Computed values

Formula; System; Theory; Remark; Base-10 logarithm of the per-site net rate in s⁻¹ at 150 °C, assuming no competing reactions; Base-10 logarithm of the per-site net rate in s⁻¹ at 250 °C, assuming no competing reactions; Base-10 logarithm of the per-site net rate in s⁻¹ at 350 °C, assuming no competing reactions
methylated amorphous SiO2 as a model for SiOCH, with 2.8 Si–CH3 nm⁻² and 1.4 OH nm⁻²; "reaction O-H* + Ru(EtCp)2 → O-Ru(EtCp)* + EtCpH (Ru(EtCp)2 = bis(ethylcyclopentadienyl)ruthenium) at a full inhibitor layer of butylphosphonic acid (bound by BuPO3H2 + OH* → PC4H10O3* + H2O; 0.7 per nm²), at a gas pressure of 10 Pa, in a 1.45 nm² simulation cell"; transition-state theory on rev-vdW-DF2//r2SCAN+rVV10; "not checked against measurements; one patch of a glass that a learned potential made; the slab may have a lower form; with estimated vibrations"; -23.7; -18.4; -15.1